tetragonal ZrNiCu [I4mm, tetragonal] / r2SCAN / modulus of the nickel nuclear quadrupole coupling e²Qq/h: 9.11 MHz / frequency of the uppermost Ni NQR line: 4.56 MHz / electric field gradient Vzz at Cu: -0.89 ×10²¹ V/m² / η of the EFG at Cu: 0.00 / modulus of the copper nuclear quadrupole coupling e²Qq/h: 4.74 MHz / frequency of the uppermost Cu NQR line: 2.37 MHz